First-principles data

r2SCAN run on LuRu3SiB (P6/mmm) finished: formation energy = -0.58 eV/atom
PBE run on IrCaN (P2_13) finished: formation energy = -0.20 eV/atom
r2SCAN+rVV10 run on PtCs2Cl2F4 (I4/mmm) finished: formation energy = -2.14 eV/atom
r2SCAN+U run on TaTiO4 (I4_1md) finished: formation energy = -3.24 eV/atom
r2SCAN run on HgCoZr6Se (P-6) finished: formation energy = -0.50 eV/atom
r2SCAN run on lead magnesium tungstate (C2) finished: formation energy = -2.09 eV/atom
r2SCAN+U run on Fe4Sr2Ba2O11 (Cmmm) finished: formation energy = -2.29 eV/atom
r2SCAN run on Mo2Si2N5 (R3m) finished: formation energy = -0.94 eV/atom
r2SCAN run on ErRb3O3 (C2/m) finished: formation energy = -2.13 eV/atom
r2SCAN run on rock-salt SnP (Fm-3m) finished: formation energy = 0.00 eV/atom
r2SCAN+U run on Mo2SrO4 (P2/c) finished: formation energy = -2.30 eV/atom
r2SCAN+rVV10 run on SnIF (P4/nmm) finished: formation energy = -1.44 eV/atom
r2SCAN+rVV10 run on Bi5TiHf3 (P6_3/mcm) finished: formation energy = -0.03 eV/atom
r2SCAN+rVV10 run on antimony telluride (C2/m) finished: formation energy = -0.09 eV/atom [measured: Sb2Te3 (rhombohedral, R-3m): formation enthalpy = -0.117 eV/atom (298 K)]
r2SCAN+rVV10 run on CuCs4Cl5 (P-4m2) finished: formation energy = -1.99 eV/atom
r2SCAN run on BeLiRbF4 (P31c) finished: formation energy = -3.33 eV/atom
r2SCAN run on MoU4Si3 (I4/mcm) finished: formation energy = -0.37 eV/atom
r2SCAN+U run on RuFeSr2O6 (P2_1/c) finished: formation energy = -2.29 eV/atom
HSE06 run on B5PS4 (P3m1) finished: formation energy = -0.44 eV/atom
HSEsol run on InLiK2As2 (Ibam) finished: formation energy = -0.64 eV/atom
PBE run on cubic SrF2 (Fm-3m) finished: formation energy = -3.93 eV/atom [measured: formation enthalpy = -1216.3 kJ/mol (298 K)]
r2SCAN+rVV10 run on Zn3Te2S (I-4m2) finished: formation energy = -0.63 eV/atom
r2SCAN run on Rh8Pd4Te5 (I4/m) finished: formation energy = -0.22 eV/atom
PBE run on potassium auride (Pnma) finished: formation energy = -0.32 eV/atom